Simulation summary

When substitutional Ga on the Zn site (Ga_Zn) in Zn₂SiO₄ [#122] (1 in every 8 substituted) is calculated with SevenNet-0 (machine-learned potential), the substitution energy E_sub is 0.42 eV.
We ran PBE+D3(BJ) on ZrTiS₂Se₂ [#164] and found that its unit-cell edge length a is 3.545 Å and its unit-cell parameter c is 11.55 Å.
When the (1 0 0) face of WTi [#65] (thickness t = 4.7 Å) is calculated with r2SCAN+SOC, the theoretical energy band gap is 0.00 eV.
When ZnPd₄Mn [#11] is calculated with PBE (remark: not the ground state), the cell volume per atom is 15.0 Å3/atom.
When Al₄CuPt [#166] is calculated with PET-MAD-S 1.6 (machine-learned potential), the G_VRH is 48.06 GPa, the modulus of elasticity (Hill average) is 125.5 GPa, the elastic tensor component C11 is 168.5 GPa, the elastic tensor component C12 is 76.67 GPa, the elastic tensor component C13 is 71.21 GPa and the elastic tensor component C33 is 192.6 GPa.
When the (0 1 0) face of Si₄C₃Ge [#8] (thickness t = 4.8 Å) is calculated with r2SCAN, the electronic density of states near the Fermi level (within about 0.2 eV) is 0.252 states/eV per atom.
When Sb substituting for Ge (site 3 of 6) in Ge6Si [C2/m] (1 in 36) is calculated with PBEsol (remark: doubtful: it includes the strain energy of another functional's geometry), the substitution energy E_sub is 0.80 eV.
When a sheet of BiTeI [P3m1] (1 layer) is calculated with r2SCAN+D3(BJ), the reciprocal of the direction-averaged inverse hole effective mass is 0.760 m0.
We ran PBE on a neutral Si-on-Sn antisite in SnSi2Ge3 [P3m1] (24-atom cell) and found that its average nearest-neighbor outward relaxation at the defect site is -0.162 Å and its max. displacement of host atoms is 0.190 Å.
When substitutional Al on the Zn site (Al_Zn) in ordered Mg₀.₇₅Zn₀.₂₅O [#221] (1 in every 4 substituted) is calculated with PBEsol, the substitution energy E_sub is -1.61 eV.
We ran PBEsol on the (0 0 1) face of WZnO₄ [#13] (thickness t = 4.9 Å) and found that its mean nearest-neighbour distance is 1.807 Å, its vertical distance between the film's topmost and bottommost nuclei is 4.210 Å and its minimum distance between any two atoms is 1.785 Å.
We ran AM05 on V₂NbTa₃N₆ [#143] and found that its electronic density of states near the Fermi level (within about 0.4 eV) is 0.196 states/eV per atom.